[DFT-r2SCAN] SnPbHgO₂Cl₂ (Cm, monoclinic): ρ = 6.800 g/cm3, average nearest-neighbor distance ⟨dNN⟩ = 2.402 Å, lattice constant a = 11.97 Å, b = 3.860 Å, lattice constant c = 8.104 Å, ∠(a, c) of the conventional cell = 124.8 degrees